A Ga atom (bonded to 4 O; 2.88 Å from the defect) at interstitial H (charge -1; as a hydroxyl; nearest metals Ga at 2.4 Å, Ga at 2.5 Å, Ga at 2.7 Å, In at 2.8 Å and Ga at 2.9 Å) in amorphous form of InGaZnO₄ was studied in LAK on r²SCAN geometries (remark: such values missed their lab check; a learned potential made the glass; it may ionize in a larger cell; metals trap two of the electrons, and in HSE06 such forms are almost never as stable as charge +1; the sign means little, as η is near 1), where its quadrupole coupling C_Q of ⁷¹Ga equals 18.7 MHz.